DFT results

a wurtzite-type Al0.67Sc0.33N(0001) capacitor with Ti-terminated TiN(111) electrodes at zero bias (8 cation planes thick, ordered alloy with zigzag chains of the rarer cation, rock-salt TiN strained to fit the film, abrupt single-domain model, with Ru in place of the metal of the electrode's first plane at its top interface, polarized away from the top interface, planes counted from the interface that the polarization points away from) was studied in r2SCAN+rVV10 (remark: not checked against measurements; the electrode is strained by up to 5.6%; an electrode reconstructed), where its local density of states at the Fermi energy in cation plane 7 equals 0.010 per eV per cation and its local density of states at the Fermi energy in cation plane 8 equals 0.042 per eV per cation.